{"compound": "amorphous Si36N22C28H54 (SiCN:H, [H] = 39 at.%)", "system": "one NO molecule", "method": "r²SCAN on r²SCAN+rVV10 geometries", "remark": "not checked against measurements; the glass is a bond-switching model; the search can miss sites where the gas takes an electron or reacts", "solution energy at the most stable site (relative to the free gas, negative if bound, median of 5 cells) [eV]": -0.12}
{"compound": "a-InGaZnO4 obtained at a quenching rate of 270 K ps⁻¹", "system": "O atom (bonded to 2 In and 1 Ga; 3.69 Å from the defect) at interstitial H (charge -1; as a hydroxyl; nearest metals Zn at 2.4 Å, Ga at 2.4 Å, Ga at 2.8 Å, Ga at 3.4 Å and Ga at 3.6 Å)", "method": "r²SCAN", "remark": "not checked against measurements; a learned potential made the glass; metals trap two of the electrons, and in HSE06 such forms are almost never as stable as charge +1; includes a lasting rearrangement of the glass; without the cell's charged background, about 0.2 eV higher per unit of positive charge; with the core hole its sign may differ", "initial-state contribution to the O 1s binding energy shift from the average over O atoms in the defect-free film [eV]": -0.48, "initial-state O 1s core-level binding energy shift relative to the same atom in the defect-free structure [eV]": -0.07}